At the r²SCAN+rVV10//rev-vdW-DF2 level, the reaction N2H4* → 2 NH2* on Ru(10-15) precovered with 1.2 chd per nm² (1.69 nm² cell, chd: 1,3-cyclohexadiene) (remark: the same calculation in rev-vdW-DF2 missed its lab check on clean surfaces' barriers; any barrier to entering the layer is left out) shows a transition-state energy relative to the gas-phase reactant of -1.47 eV.

According to r²SCAN+rVV10//rev-vdW-DF2, the reaction MoH2(EtCp)2* → MoH(EtCp)2* + H* on Mo(110) precovered with 9.1 O per nm² (1.75 nm² cell) (remark: the same calculation in rev-vdW-DF2 missed its lab check on clean surfaces' barriers) has a transition-state energy relative to the gas-phase reactant of -3.69 eV and a change in transition-state energy from the clean surface, with both energies relative to the gas of 1.35 eV.

According to r²SCAN+rVV10//rev-vdW-DF2, CH3CH(CH3)OH* dissociation into CH3CH(CH2)OH* + H* on the Rh(111) surface at an acac coverage of 1.9 nm⁻² (1.57 nm² cell, acac: acetylacetonate) (remark: the same calculation in rev-vdW-DF2 missed its lab check on clean surfaces' barriers; any barrier to entering the layer is left out; the slab's lower magnetic state isn't used) has a transition-state energy relative to the gas-phase reactant of -0.55 eV.

According to RPBE//rev-vdW-DF2, Si2H6* → 2 SiH3* on acac-precovered Ir(111) (3.1 acac/nm²) (1.61 nm² cell, acac: acetylacetonate) (remark: the layer has a lower arrangement that the search missed; the layer rearranges into a higher form than its reference, and a lower one may exist; the search may have missed a lower arrangement of the layer; the path may rise further; any barrier to entering the layer is left out; only an estimate, as no saddle converged) has a transition-state energy relative to the gas-phase reactant of 1.82 eV.